First-principles data

A15 Mo3Si by r2SCAN+rVV10 → net magnetic moment μ 0.00 Bohr magnetons per atom
CaGd4O7 in P-1 by HSE06 (remark: the magnetic order is undecided) → net magnetic moment μ 0.29 Bohr magnetons per atom